Formula; System; Functional; Fermi contact hyperfine coupling a_iso of ¹⁷O [MHz]; Anisotropic ¹⁷O hyperfine coupling constant b (A∥ = a + 2b) [MHz]; N↑ − N↓ in the atom's Voronoi cell [electrons]
monoclinic hafnium dioxide; Ca–W complex (Ca(Hf)–W(Hf)), charge -1, spin 1/2, about C1 symmetry, nucleus: O with 1 W at 1.90 Å, 1 Hf at 2.07 Å and 1 Ca at 2.38 Å, 1.9 Å from the atom with the most spin; DD-PBE0 on HSE06 geometries; 0.70; -9.51; 0.057